At the DFT-r2SCAN level, La2ScAlO6 (space group P21/c) shows a C46 of 9.1 GPa.